First-principles data

Q: What does r2SCAN give for the point defect Al_{Zn} in Zn3Cu4 (R-3) (1 in 12)?
A: The ΔE_sub is -0.42 eV.